DFT results

We ran AM05 on platinum silicide (Pt$_3$Si) (I4/mcm) and found that its density of states within about 0.4 eV of the Fermi level is 0.395 states/eV per atom. When gallium incorporated on the aluminum sublattice (Ga$_{Al}$) in intermetallic Ba$_2$CaPt$_7$Al$_2$ (C2/m) (1 in 6) is calculated with r2SCAN+SOC (remark: doubtful: it includes the strain energy of another functional's geometry), the substitution energy is 0.64 eV.